formula & system & theory & remark & result \\
\hline
indium zinc oxide (amorphous, 1 In per 3 Zn) & O atom (bonded to 4 Zn at 1.95 to 2.10 Å), no defects, quench #4 & LAK on r2SCAN geometries & such values missed their lab check; a learned potential made the glass & C_Q(¹⁷O) 1.40 MHz \\
InGaZnO$_{4}$ in the amorphous state & O atom (bonded to 3 In and 1 Ga; 3.34 Å from the defect) at an O vacancy (charge +2; the missing O was bonded to 1 In, 2 Ga and 1 Zn; nearest metals Ga at 2.3 Å, In at 2.4 Å, Ga at 2.5 Å, Ga at 2.8 Å and Zn at 2.9 Å) & LAK on r2SCAN geometries & such values missed their lab check; a learned potential made the glass & C_Q(¹⁷O) 2.22 MHz \\
gallium zinc oxide (amorphous, 1 Ga per 5 Zn) & O atom (bonded to 1 Ga and 2 Zn; 3.21 Å from the defect) at interstitial H (charge -1; as H on metal; nearest metals Zn at 1.7 Å, Zn at 1.8 Å, Zn at 2.6 Å, Zn at 3.3 Å and Zn at 3.3 Å) & HSE06 on r2SCAN geometries & such values missed their lab check; a learned potential made the glass; usually not the lowest form at this charge & C_Q(¹⁷O) 4.77 MHz \\
gallium zinc oxide (amorphous, 5 Ga per 1 Zn) & O atom (bonded to 3 Ga; 3.42 Å from the defect) (the higher in coupling of 2 such) at an O vacancy holding one H (charge +1; as H on metal; the missing O was bonded to 2 Ga and 1 Zn; nearest metals Ga at 1.9 Å, Ga at 2.0 Å, Ga at 3.2 Å, Ga at 3.3 Å and Zn at 3.5 Å) & LAK on r2SCAN geometries & such values missed their lab check; a learned potential made the glass & C_Q(¹⁷O) 5.95 MHz \\
amorphous In-Ga-Zn-O (In:Ga:Zn = 10:1:1) & O atom (bonded to 3 In and 1 Zn at 2.05 to 2.22 Å), no defects, quench #2 & r2SCAN meta-GGA & such values missed their lab check; a learned potential made the glass & C_Q(¹⁷O) -2.36 MHz; η$_{Q}$ 0.87 \\
amorphous In-Ga-Zn-O (In:Ga:Zn = 3:2:1) & O atom (bonded to 3 In and 1 Zn; 2.48 Å from the defect) at interstitial H (charge -1; as H on metal; nearest metals Ga at 1.8 Å, In at 2.0 Å, Zn at 2.4 Å, In at 2.5 Å and Ga at 2.8 Å) & LAK on r2SCAN geometries & such values missed their lab check; a learned potential made the glass; usually not the lowest form at this charge; includes a lasting rearrangement of the glass & C_Q(¹⁷O) -2.11 MHz \\
amorphous In-Ga-Zn oxide (In:Ga:Zn = 5:1:3) & O atom (bonded to 3 In and 1 Zn at 2.06 to 2.46 Å), defect-free, quenched sample 3 & r2SCAN with semicore states & such values missed their lab check; a learned potential made the glass & C_Q(¹⁷O) 3.40 MHz \\
indium zinc oxide (amorphous, 1 In per 1 Zn) & O atom (bonded to 3 In and 1 Zn; 2.86 Å from the defect) at an O vacancy (charge +2; the missing O was bonded to 2 In and 1 Zn; nearest metals In at 2.1 Å, Zn at 2.2 Å, In at 2.3 Å, Zn at 2.9 Å and In at 2.9 Å) & HSE06 on r2SCAN geometries & such values missed their lab check; a learned potential made the glass & C_Q(¹⁷O) 2.76 MHz \\
amorphous In-Ga-Zn-O (In:Ga:Zn = 2:1:1) & O atom (bonded to 2 In, 1 Ga and 1 Zn at 1.84 to 2.34 Å), no defects, quench #1 & LAK on r2SCAN geometries & such values missed their lab check; a learned potential made the glass & C_Q(¹⁷O) 2.67 MHz \\
amorphous In-Ga-Zn-O (In:Ga:Zn = 2:3:1) & O atom (bonded to 3 In and 1 Ga; 2.96 Å from the defect) at interstitial H (charge -1; as a hydroxyl; nearest metals Ga at 2.5 Å, In at 2.5 Å, Ga at 2.6 Å, Ga at 3.0 Å and Ga at 3.0 Å) & HSE06 on r2SCAN geometries & such values missed their lab check; a learned potential made the glass; it may ionize in a larger cell; metals trap two of the electrons, and in HSE06 such forms are almost never as stable as charge +1 & C_Q(¹⁷O) 3.36 MHz \\
amorphous In-Ga-Zn oxide (In:Ga:Zn = 2:1:2) & O atom (bonded to 2 In and 2 Zn; 2.79 Å from the defect) at interstitial H (charge +1; as a hydroxyl; nearest metals Zn at 2.5 Å, Zn at 2.6 Å, In at 2.8 Å, Zn at 2.9 Å and Zn at 3.0 Å) & r2SCAN meta-GGA & such values missed their lab check; a learned potential made the glass & C_Q(¹⁷O) 1.48 MHz; η$_{Q}$ 0.82 \\
amorphous In-Ga-Zn oxide (In:Ga:Zn = 1:1:2) & O atom (bonded to 1 In and 3 Zn at 1.92 to 2.34 Å), defect-free, quenched sample 5 & r2SCAN with semicore states & such values missed their lab check; a learned potential made the glass & C_Q(¹⁷O) 3.38 MHz \\